DFT results

DFT (r2SCAN) gives a neutral C vacancy defect (next to 4 Hf and 2 Ta) in Hf₄TaC₅ in I4/m (30 atoms per supercell) an average nearest-neighbor outward relaxation at the defect site of 0.101 Å and a maximum host-atom displacement of 0.178 Å. PBE+D3(BJ) gives a neutral Se-on-Mo antisite in WMoSe4 in P-6m2 (24-atom cell) an average nearest-neighbor outward relaxation at the defect site of 0.095 Å and a maximum host-atom displacement of 0.165 Å. DFT-PBE gives a neutral Sr vacancy defect in scheelite-type SrWO₄ (24 atoms per supercell) an average nearest-neighbor outward relaxation at the defect site of 0.116 Å and a maximum host-atom displacement of 0.262 Å. DFT (r2SCAN) gives a neutral N-on-P antisite in Ga4PN3 in P-43m (64-atom cell) an average nearest-neighbor outward relaxation at the defect site of -0.239 Å and a maximum host-atom displacement of 0.239 Å. DFT (r2SCAN) predicts that a neutral Ga vacancy defect in CaGa₂Sb₂ in R3̄m (35 atoms per supercell) has an average nearest-neighbor outward relaxation at the defect site of -0.487 Å and a maximum host-atom displacement of 1.174 Å. DFT-PBE predicts that a neutral Hf vacancy defect in HfTa₃C₄ in R3̄m (32 atoms per supercell) has an average nearest-neighbor outward relaxation at the defect site of 0.056 Å and a maximum host-atom displacement of 0.074 Å. DFT-PBEsol predicts that a neutral Co antisite on the Ti site in CuCoTiO₄ in Imma (28 atoms per supercell) has an average nearest-neighbor outward relaxation at the defect site of -0.052 Å and a maximum host-atom displacement of 0.099 Å. DFT-PBEsol gives a neutral Mg antisite on the Si site in Mg₂HfSiO₆ in R3 (40 atoms per supercell) an average nearest-neighbor outward relaxation at the defect site of 0.208 Å and a maximum host-atom displacement of 0.247 Å. DFT-PBE predicts that a neutral Ge antisite on the Pt site in half-Heusler TiPtGe (24 atoms per supercell) has an average nearest-neighbor outward relaxation at the defect site of 0.046 Å and a maximum host-atom displacement of 0.048 Å. DFT-PBEsol gives a neutral Si antisite on the Ge site (site 3 of 3) in ordered Ge₀.₇₅Si₀.₂₅O₂ in P2 (24 atoms per supercell) an average nearest-neighbor outward relaxation at the defect site of -0.071 Å and a maximum host-atom displacement of 0.084 Å. DFT (LDA) gives a neutral Ag vacancy defect (next to 10 Ag and 2 Li) in LiAg₂ in P2/m (24 atoms per supercell) an average nearest-neighbor outward relaxation at the defect site of -0.044 Å and a maximum host-atom displacement of 0.087 Å. DFT-PBEsol predicts that a neutral W vacancy defect in CsW₃O₉ in P6/mmm (26 atoms per supercell) has an average nearest-neighbor outward relaxation at the defect site of 0.394 Å and a maximum host-atom displacement of 0.756 Å. DFT-PBE gives a neutral Ga vacancy defect (site 5 of 6) in Ga₆PAs₃Sb₂ in Pmm2 (24 atoms per supercell) an average nearest-neighbor outward relaxation at the defect site of -0.371 Å and a maximum host-atom displacement of 1.020 Å. DFT-PBEsol gives a neutral Se-on-Cd antisite (site 3 of 4) in Cd6Se5Te in R3 (24-atom cell) an average nearest-neighbor outward relaxation at the defect site of 0.041 Å and a maximum host-atom displacement of 0.177 Å. DFT-PBE gives a neutral S antisite on the Se site in ordered ZnS₀.₇₅Se₀.₂₅ in P3m1 (32 atoms per supercell) an average nearest-neighbor outward relaxation at the defect site of -0.081 Å and a maximum host-atom displacement of 0.096 Å. DFT-PBEsol gives a neutral P antisite on the As site in In₃PAsSb in P3m1 (24 atoms per supercell) an average nearest-neighbor outward relaxation at the defect site of -0.059 Å and a maximum host-atom displacement of 0.086 Å.